Calculated properties

The (010) surface plane of monoclinic V$_{2}$BaO$_{6}$ in No. 12 (3.7 Å thick film) was studied in HSE06 hybrid DFT, where its valence band maximum below the vacuum level equals 8.0 eV.